DFT results

A defect pair of Ga incorporated on the Zr sublattice and a vacant O site in monoclinic ZrO2 (charge +2, spin 1/2, on the O site with 3 Zr at a mean 2.09 Å, about C1 symmetry, nucleus: Zr with 7 O at 2.04 to 2.28 Å, 4.7 Å from the atom with the most spin) was studied in DD-PBE0 on HSE06 geometries, where its C_Q(⁹¹Zr) equals -29.9 MHz and its Voronoi spin population of the atom equals 0.002 electrons.